First-principles data

formula, space group, theory, result
Rb2NaBiCl6, P21/c, r2SCAN+rVV10, 4p orbital population per Rb atom (occupied states) 6.0; centre of gravity of the occupied Rb 4p states with respect to the top of the valence band -8.76 eV; 6s orbital population per Bi atom (occupied states) 2.0; centre of gravity of the occupied Bi 6s states with respect to the top of the valence band -8.60 eV; 6p orbital population per Bi atom (occupied states) 1.8; 3p orbital population per Cl atom (occupied states) 5.6
triclinic Li2AgUCl8, P-1, r2SCAN+U, 4d orbital population per Ag atom (occupied states) 9.9; centre of gravity of the occupied Ag 4d states with respect to the top of the valence band -1.68 eV; 6d orbital population per U atom (occupied states) 2.4; 5f orbital population per U atom (occupied states) 2.6; centre of gravity of the occupied U 5f states with respect to the top of the valence band -2.12 eV; 3p orbital population per Cl atom (occupied states) 5.4
Sc6GeSe2S3, C2/m, r2SCAN, 4p orbital population per Se atom (occupied states) 4.8; centroid of the occupied Se 4p PDOS (E_F = 0) -4.88 eV; 3p orbital population per S atom (occupied states) 4.8; centroid of the occupied S 3p PDOS (E_F = 0) -5.57 eV
cubic ScNiRhZn, F-43m, r2SCAN, 3d orbital population per Zn atom (occupied states) 10; centroid of the occupied Zn 3d PDOS (E_F = 0) -7.31 eV